crystal	space group	case	method	remark	calculated band gap [eV]
Hg2MgTe3	I4/mmm	-	HSEsol	-	0.00
LuNiIn<sub>2</sub>	Cmcm, no. 63	-	DFT (PBEsol)	-	0.00
KErO<sub>2</sub>	R-3m, no. 166	uniaxial [0001] strain of +0.8%	DFT (PBEsol)	doubtful: the run may have ended in a false, metastable or unconverged electronic or spin state	0.00
La<sub>2</sub>YScO<sub>6</sub>	P-6m2, no. 187	uniaxial [0001] strain of -2%	r2SCAN meta-GGA	-	2.10